Computed values

rutile germanium dioxide (P4_2/mnm, No. 136), Rh_Ge, spin magnetic moments of 2 and 1 μB in charge states +1 and 0, respectively by DD-r2SCAN (remark: such barriers missed their lab check, and real ones can be far lower) -> classical capture barrier from the configuration-coordinate curves (hole capture at charge 0) 0.06 eV, Marcus capture barrier (hole capture at charge 0) 0.05 eV
[WOF4(H2O)]⁻(aq), spin-1/2, in a distorted octahedral environment by B3LYP-D4/C-PCM with no outer waters -> shortest bond length from W to F 1.963 Å, longest bond length from W to F 1.968 Å, bond length from W to oxo 1.714 Å, bond length from W to water 2.383 Å